Computed values

* amorphous InZnO_x (In/Zn = 5/1), In atom (bonded to 6 O; 3.99 Å from the defect) at interstitial H (charge -1; as a hydroxyl; nearest metals In at 2.7 Å, In at 2.8 Å, In at 2.8 Å, In at 2.8 Å and In at 2.9 Å): DFT (r2SCAN) (remark: not checked against measurements; a learned potential made the glass; metals trap two of the electrons, and in HSE06 such forms are almost never as stable as charge +1; includes a lasting rearrangement of the glass; without the cell's charged background, about 0.2 eV higher per unit of positive charge; with the core hole its sign may differ) ΔEB(In 1s, initial state) with respect to the pristine-film In average 0.13 eV, initial-state indium 1s core-electron binding energy minus that of the same atom without the defect 0.21 eV
* β-Si3N4(0001) surface with 6.0 OH/nm² and 6.0 NH/nm², ordered monolayer of the silanetriol C18H40O3Si (O-H* + R-Si(OH)3 → O-Si(OH)2R* + H2O, R = octadecyl): BEEF-vdW on rev-vdW-DF2 geometries (remark: not checked against measurements; the silanes aren't cross-linked; a small difference, which magnifies errors) incremental reaction energy per added molecule (2.00 → 4.00 nm⁻², negative if exothermic) -0.6 eV
* the reaction cyclo[CH(O)CHCHCHCH]* + O* → cyclo[CCHCH(O)CHCH]* + OH* on Ru(10-11): RPBE//rev-vdW-DF2 activation barrier with respect to the separately adsorbed reactants 1.67 eV
* V_O–N complex near the a-SiO2/a-InGaZnO4 interface, a-InGaZnO4 side of interface 1, d = 6.4 Å: hybrid DFT (HSE06) (remark: one site in one model) total spin magnetization in charge state -1 0.00 μB, nearest-neighbour distance of the N atom (N–Ga), q = -1 1.883 Å, IAO partial charge on N (charge state -1) -1.09 e
* bare amorphous InGaZnO4, surface Zn atom (bonded to 3 O, and to C of the adsorbate; 1.5 Å below the adsorbate-free surface's top heavy atom) beside intact adsorbed MgCp2, coverage 0.86 per nm²: r2SCAN on r2SCAN+rVV10 geometries (remark: one small patch, and a learned potential made the glass; partly dissociated, with a bond stretched by over 18%; at best metastable, as a reacted form is lower) Bader atomic charge q(Zn) in the electronic ground state 1.21 e, net Bader charge of the core-ionized zinc atom, core-hole charge included 1.73 e
* OH-terminated α-cristobalite SiO2(101), 4.9 single SiOH/nm², reaction O-Si(SiCl3)Cl2* + H → O-Si(SiCl3)Cl* + HCl (ligand's removal by a hydrogen atom; following O-H* + Si2Cl6 → O-Si(SiCl3)Cl2* + HCl; the grafted Si is bonded to one O of the surface; SiCl3 = trichlorosilyl), periodic surface cell, 1.63 nm²: transition-state theory on r2SCAN+rVV10 (remark: not checked against measurements) decadic logarithm of the rate per available site in 1/s, from the gas phase over the barrier, at 1 Torr and 100 °C -1.3, decadic logarithm of the rate per available site in 1/s, from the gas phase over the barrier, at 1 Torr and 200 °C 0.2, decadic logarithm of the rate per available site in 1/s, from the gas phase over the barrier, at 1 Torr and 300 °C 1.1, decadic logarithm of the rate per available site in 1/s, from the gas phase over the barrier, at 1 Torr and 400 °C 1.8
* bare Pt(111), MoO2Cl2 adsorbed on a full inhibitor layer of (dimethylamino)trimethylsilane (bound by SiMe3(NMe2) → SiC5H14N* + ½ H2; 1.8 per nm²), less one molecule per cell,, 1.67 nm² cell, gas at 10 Pa: transition-state theory on optB88-vdW//r2SCAN+rVV10 (remark: not checked against measurements; with estimated vibrations) base-10 logarithm of the equilibrium fractional coverage of the intact adsorbate at 400 °C, without reactions -5.0
* aqueous conversion of [Ce(SO4)2(H2O)5] (distorted capped square antiprismatic, singlet, ligand bound by 4 sulfuryl O) to [Ce(SO4)2(H2O)6] (capped square antiprismatic, singlet, ligand bound by 3 sulfuryl O), balanced by liquid water; ligand, in any protonation state: sulfate: ωB97M-V/SMD//B3LYP-D4 with no outer waters (remark: not checked against measurements) change in standard Gibbs free energy at 25 °C 6.8 kJ/mol
* gas-phase reaction SnMe3(NHEt) → SnMe3(NH2) + C2H4: r2SCAN-D4//PBE0-D3(BJ) (remark: not checked against measurements) enthalpy of activation at 298 K (one step) 242.3 kJ/mol
* clean (110) facet of Mo, reaction MoO2Cl2 → MoO2Cl* + Cl* at a full inhibitor layer of trimethoxy(propyl)silane (bound by Si(nPr)(OMe)3 → SiC5H13O2* + CH2O* + ½ H2; 2.0 per nm²), less one molecule per cell,, surface cell area 1.54 nm², p = 10 Pa: transition-state theory on optB88-vdW//r2SCAN+rVV10 (remark: not checked against measurements; an unconfirmed saddle; with estimated vibrations) Arrhenius activation energy for reaction from the adsorbed state (400 °C) 0.30 eV, common logarithm of the forward reaction rate coefficient (per second, from the adsorbed state) at 400 °C 11.0, log10 of the reverse rate constant in s⁻¹ at 400 °C 9.9, log10 of the forward turnover frequency in s⁻¹ at 400 °C, neglecting the reverse reaction 4.2
* H-terminated Si(100)-(2×1), one H per surface dimer atom, reaction Si-H* + Mo(NMe2)4 → Si-NMe2* + MoH(NMe2)3 (Mo(NMe2)4 = tetrakis(dimethylamido)molybdenum), surface cell area 1.18 nm², p = 10 Pa: transition-state theory on rev-vdW-DF2//r2SCAN+rVV10 (remark: this method missed its lab check on sticking probabilities; an electron probably moves on adsorption; from a constrained structure, not a true saddle; with estimated vibrations) common logarithm of the net per-site reaction rate in s⁻¹ at 150 °C, competition from other reactions ignored -4.8, common logarithm of the net per-site reaction rate in s⁻¹ at 250 °C, competition from other reactions ignored -4.1, common logarithm of the net per-site reaction rate in s⁻¹ at 350 °C, competition from other reactions ignored -3.6, common logarithm of the net per-site reaction rate in s⁻¹ at 450 °C, competition from other reactions ignored -3.2
* amorphous HfO2 on amorphous InGaZn4O7, Hf atom (bonded to 5 O at 2.02 to 2.42 Å and 1 N at 2.16 Å; bonded to the added N; 0.3 Å into the amorphous HfO2 from the interface) at an O vacancy with added NH (charge 0; 1.2 Å into the amorphous InGaZn4O7 from the interface) in a stack: PBEsol ΔSCF on HSE06 geometries (remark: atoms' shifts narrowly missed their lab check; one small model of the interface; the frozen core made Hf's shifts 21% too large in test molecules) defect-induced shift in the Hf 4f binding energy of the same atom -0.09 eV, initial-state component of the Hf 4f CLS vs. the same atom in the defect-free cell -0.03 eV, contribution of final-state screening to the hafnium 4f XPS shift compared with the same atom without the defect -0.06 eV
* amorphous indium gallium zinc oxide with an atomic ratio of In:Ga:Zn = 1:3:2, O atom (bonded to 1 In and 2 Ga; 3.92 Å from the defect) at interstitial H (charge +1; as a hydroxyl; nearest metals Zn at 2.2 Å, Zn at 2.4 Å, Ga at 2.4 Å, Zn at 2.5 Å and Zn at 2.5 Å): DFT (r2SCAN) (remark: such values missed their lab check; a learned potential made the glass) ¹⁷O quadrupole coupling constant (C_Q) 5.23 MHz, EFG asymmetry parameter η 0.52
* one N atom replacing one O atom in amorphous In-Ga-Zn oxide (In:Ga:Zn atomic ratio 1:1:2), mean value over the sites: HISS (remark: a learned potential made the glass; not checked against measurements, and a related check on crystals missed; a single hole may be bound too weakly) U_eff 0.30 eV
* an O vacancy with added N near the interface of amorphous HfO2 on amorphous InGa3Zn2O8, 2.5 Å into the amorphous InGa3Zn2O8 from interface 1: DFT (r2SCAN) (remark: one site in one model; the glass itself may hold the carrier; includes a wider rearrangement of the stack; its depth differs with its charge; the same calculation in HSE06 missed its lab check) (+4/+1) charge transition level above the VBM of amorphous InGa3Zn2O8 1.35 eV, (+4/0) charge transition level above the VBM of amorphous InGa3Zn2O8 1.31 eV
* substitutional N on the O site in amorphous Ga-Zn-O (Ga:Zn = 1:2), O site, original bond lengths 1.92 Å (Ga) and 1.96, 1.99, 2.09 Å (Zn): HSE06 (relaxed in HSE06) (remark: a learned potential made the glass; not checked against measurements, and a related check on crystals missed; one site in one model) U_eff -0.34 eV
* gaseous AlH2(hmds)⁺, doublet, cation of: (bis(trimethylsilyl)amido)dihydridoaluminium: ωB97X-D3(BJ) ZPE 6.617 eV
* CH3CH(CH2)CH3 adlayer on the Al/Co-terminated CoAl(110) surface, cell cross-section 0.91 nm^2: RPBE//rev-vdW-DF2 (remark: not checked against measurements; a forced packing, past saturation) mean energy of formation per adsorbate from CH4(g) and H2(g) at 6.6 per nm² 5.54 eV
* cleavage of the Si–O bond by aqueous OH⁻ in the Si(OH)3-OSi(OH)3 cluster model of SiO2, 1 further explicit water, etchant at 1 mol/L, associative path: ωB97M-V/SMD//B3LYP-D4 (remark: this method missed its lab check; with so few waters the separated reactants lie too high, so the etchant seems too reactive) Gibbs energy change ΔG for forming the prereaction complex from the separated reactants at 25 °C -52.7 kJ/mol, G(TS1) − G(separated reactants) for Si–O formation at 25 °C -1.0 kJ/mol, ΔG(INT) vs. separated reactants (adduct, 25 °C) -32.7 kJ/mol, ΔG of TS2 vs. separated reactants (Si–O cleavage, 25 °C) -13.9 kJ/mol, Gibbs energy ΔG of the post-reactive complex relative to the reactants at infinite separation (25 °C) -39.5 kJ/mol
* Ag on Ta's site in amorphous TaB2, mean over sites: PBEsol on r2SCAN geometries (remark: not checked against measurements; a learned potential made the glass; some hops end in hardly any well; sites were chosen for an easy hop of the host's atom) Em into a neighbouring V_Ta 0.40 eV
* OH-terminated amorphous HfO2 (6.7 OH nm⁻²), surface Hf atom (bonded to 6 O, and to P of the adsorbate; 3.3 Å below the adsorbate-free surface's top heavy atom) beside intact adsorbed PH3, 0.84 nm⁻² coverage: r2SCAN ΔSCF on r2SCAN+rVV10 geometries (remark: its lab check passed, but had no case like this; one small patch, and a learned potential made the glass; its calibration, in a metal, may not carry over; less sure for a transition metal in a compound) BE(Hf 4f7/2) relative to E_vac of the surface prior to adsorption (single-line experimental calibration) 20.75 eV
* clean Ge(001)-(2×1) surface, band of the rock of SiH3 bonded to Si (2 modes per cell) at the reacting site after the step Si2H6(g) → Si2H5* + H* (at neighbouring atoms of two dimers in one row (bare Ge and bare Ge)), supercell cross-section 2.6 nm²: DFT (PBEsol) (remark: not checked against measurements; the product may have lower forms; rough, from few k-points) integrated IR absorption intensity per cell, summed over both in-plane polarisations 110 km/mol
* gaseous tris(dimethylamido)aluminium dimer ([Al(NMe2)3]2), Al atom (bonded to 4 N; one of 2 alike), free gas-phase molecule: RPBE ΔSCF on r2SCAN+rVV10 geometries (remark: its lab check passed, but lacked some of these elements) Al 2p3/2 binding energy shift relative to Al bonded to 3 Cl in gas-phase AlCl3 -4.08 eV
* gas-phase reaction e + YS → S⁺ + Y + 2e: PBE0-D3(BJ)//ωB97X-D3(BJ) (remark: not checked against measurements; an atom's spin-orbit lowering may be too small) thermochemical threshold Eth(0 K) 15.87 eV